Calculated properties

r²SCAN predicts that SnSeS (No. 11) has a hole Fröhlich coupling constant α of 1.31, a Fröhlich polaron binding energy for holes of 40.0 meV, a mean LO-phonon energy E_LO of 30 meV, an electronic dielectric constant used for the polaron calculation of 7.07 and a static dielectric constant used in the polaron calculation of 13.6.